DFT results

Crystal & Symmetry & Case & observed & Method & Remark & Result \\
\hline
Tm8C3S6 & P-31m & - & - & r2SCAN & - & bulk modulus B0 99 GPa \\
chromium boride Cr3B4 & Immm, No. 71 & (121) surface & Cr3B4 (Immm): work function 3.14 eV (298 K) & r2SCAN & - & workfunction 4.95 eV \\
D019 Ni3Sn & - & (10-10) surface, slab: large & - & RPBE & - & H adsorption energy (RPBE) -0.42 eV; Cl adsorption energy (RPBE) -0.57 eV; DFT-RPBE ΔΔE_ads(H − Cl) 0.15 eV \\
CsKAgNbS4 & C2/c & - & - & r2SCAN & - & formation energy from the elements -1.22 eV atom⁻¹ \\
barium zirconium titanium nitride Ba3ZrTi2N6 & Pmmn, No. 59 & - & - & r2SCAN & - & bulk modulus B0 110 GPa \\
silver magnesium nickel oxide Ag4MgNi3O8 & R-3m, No. 166 & - & - & r2SCAN & the magnetic order is undecided & site magnetic moment (max.) 0.87 Bohr magnetons; volume magnetization μ0M 0.00 T; abs(P(EF)) 81 %; magnetic energy difference ΔE = E_other − EFM (lowest-energy other order) -5 meV per magnetic atom \\
Mn-Ir-Al compound MnIr2Al4 & R-3m, No. 166 & - & - & r2SCAN & - & volume 14.9 Å³/atom \\
kotoite (Mg3(BO3)2) & - & - & - & r²SCAN+rVV10 & - & formation energy from the elements -2.94 eV atom⁻¹ \\
Li2YON & P3m1, No. 156 & - & - & r2SCAN & - & volume 11.1 Å³/atom \\
strontium bismuth oxide SrBi2O6 & P-31m, No. 162 & - & optical gap 2.0 eV (diffuse reflectance) & HSE06+D3 & - & calculated direct gap Eg^dir 3.15 eV; calculated band gap including spin-orbit coupling 3.05 eV; volumetric mass density 7.22 g/cm³; energy relative to competing phases 45 meV per atom \\
barium silver arsenide Ba2AgAs & R-3m, No. 166 & - & - & r²SCAN+rVV10 & - & net magnetic moment μ 0.00 Bohr magnetons per atom \\
hafnium tantalum silicide HfTaSi & P-62m, No. 189 & - & - & r2SCAN & - & net magnetic moment μ 0.00 Bohr magnetons per atom \\